Computed values

[r²SCAN+SOC] Zn2PtCa (P4/mmm): average volume per atom = 18 Å³/atom